DFT results

r2SCAN meta-GGA gives ZnSc3N2 (zinc scandium nitride) (#194) a total magnetic moment per atom of 0.03 Bohr magnetons per atom. r2SCAN meta-GGA gives Mg9W12O2H2S24Br16 (#5) a total magnetic moment per atom of 0.00 Bohr magnetons per atom.